Calculated properties

formula	symmetry	system	theory	remark	length of the most stretched Ta–Al bond at 24.5% shear strain [angstrom]	length of the most stretched Ta–Al bond at 28% shear strain [angstrom]	length of the most stretched Ta–Al bond at 30% shear strain [angstrom]	length of the most stretched Ta–Al bond at 31.5% shear strain [angstrom]	length of the most stretched Ta–Al bond at 32.4% shear strain [angstrom]	length of the most stretched Ta–Al bond at 33.2% shear strain [angstrom]
TaAl3	I4/mmm	D022 structure, under a constant hydrostatic pressure of 4 GPa, in shear on (001) along [010], other stresses relaxed, stress and strain counted from the hydrostatic state	DFT-r2SCAN	past the first instability in r2SCAN	3.372	3.470	3.526	3.570	3.599	3.634